Simulation summary

[r2SCAN] hafnium at the coincidence-lattice interface between the (001) faces of Mo and TiN, substituting for Mo 1.2 Å from the interface plane, one solute atom per 0.79 nm², matched at 8:9 surface cells, rotated by 45°, TiN strained by -0.7% and -0.7% (remark: not checked against measurements; an idealized interface, with no sites tried inside the TiN): energy change on moving the solute from a substitutional site in bulk Mo to the segregation site = -0.44 eV
[r2SCAN] Zn at the coincidence interface of Mo(110) with Ti(0001), most stable interstitial site, one solute atom per 1.05 nm², matched at 15:14 surface cells, rotated by 0.4°, Ti strained by 1.4% and -0.6% (remark: not checked against measurements; an idealized interface, with no sites tried inside the Ti; the partner has distorted; may depend strongly on the coverage): energy change on moving the solute from a substitutional site in bulk Mo to the segregation site = -1.12 eV
[PBEsol] Mo Σ5 (001) twist GB (bcc) with Hf, one solute atom per 0.99 nm² (remark: the same calculation in r2SCAN missed its lab check): lowest segregation energy, referenced to a substitutional site in bulk Mo (negative values favour segregation) = -0.39 eV
[r2SCAN] Zr at the coincidence interface of Mo(110) with Ta-terminated WC-type TaN(0001), one solute atom per 1.05 nm², matched at 15:14 surface cells, rotated by 0.4°, TaN strained by 1.4% and -0.7% (remark: not checked against measurements; an idealized interface, with no sites tried inside the TaN): lowest segregation energy, referenced to a substitutional site in bulk Mo (negative values favour segregation) = 0.07 eV
[PBEsol] Ag at the coincidence interface of Mo(110) with Ru(0001), one solute atom per 1.05 nm², matched at 15:16 surface cells, rotated by 24.7°, Ru strained by 3% and 0.9% (remark: not checked against measurements; an idealized interface, with no sites tried inside the Ru): lowest segregation energy, referenced to a substitutional site in bulk Mo (negative values favour segregation) = -0.63 eV
[r2SCAN] Sb-decorated Mo(110)–bcc Ta(110) coincidence interface, substituting on the most open Mo site, one solute atom per 0.63 nm², matched at 9:8 surface cells, rotated by 19.5°, Ta strained by 1.1% and 1.1% (remark: not checked against measurements; an idealized interface, with no sites tried inside the Ta; an atom of the conductor has entered the other material): energy change on moving the solute from a substitutional site in bulk Mo to the segregation site = -0.35 eV
[RPBE] In at the coincidence boundary between Mo (110) and 3C-SiC (111) terminated by Si, one solute atom per 0.84 nm², matched at 6:5 surface cells, rotated by 19.5°, SiC strained by 2.3% and 0.2% (remark: not checked against measurements; an idealized interface, with no sites tried inside the SiC): lowest segregation energy, referenced to a substitutional site in bulk Mo (negative values favour segregation) = -0.11 eV
[r2SCAN] Sn at the Mo(110)/N-terminated wurtzite AlN(0001̄) coincidence interface, substituting on the most compressed Mo site, one solute atom per 0.84 nm², matched at 6:5 surface cells, rotated by 19.5°, AlN strained by 1.4% and -0.6% (remark: not checked against measurements; an idealized interface, with no sites tried inside the AlN): energy change on moving the solute from a substitutional site in bulk Mo to the segregation site = 0.11 eV
[PBEsol] gallium at the coincidence-lattice interface of molybdenum (110) with the oxygen-terminated (0001) face of α-quartz SiO₂, one solute atom per 1.19 nm², matched at 17:6 surface cells, rotated by 4.7°, SiO2 strained by -0.9% and -4.3% (remark: not checked against measurements; an idealized interface, with no sites tried inside the SiO2; the partner has distorted): lowest segregation energy, referenced to a substitutional site in bulk Mo (negative values favour segregation) = -0.84 eV